Computed values

| compound | space group | theory | calculated electronic band gap [eV] | experimental value |
|---|---|---|---|---|
| Ca3Bi6Te2Cl8 | R-3m | HSE06 | 1.82 | - |
| SrNi4 | R-3m | r2SCAN | 0.00 | - |
| chalcopyrite zinc silicon phosphide | I-42d | HSE06 | 1.98 | band gap = 2.05 eV (chalcopyrite, single crystal, 298 K, approximate value) |
| Y2Mg7S10 | P-1 | HSE06 | 3.43 | - |
| NaAgSe | F-43m | HSE06 | 1.07 | - |
| Mg2MnWO6 | R3 | r2SCAN+U | 2.39 | - |
| LaSb3F12 | R3m | HSE06 | 5.88 | - |
| CuScSiSe4 | I-4 | HSE06 | 2.26 | - |
| Cs3NiS3 | C2/m | r2SCAN | 0.90 | - |
| NOBr | Pnma | HSE06 | 2.53 | - |
| PtAuPb | Cmcm | r2SCAN | 0.00 | - |
| B2O3 | R32 | HSE06 | 7.48 | B2O3 (amorphous): optical gap = 7.2 eV |